DFT results

crystal  symmetry  method  lattice constant a [angstrom]
cubic Ta₆AlGe  #200  DFT-r2SCAN  5.164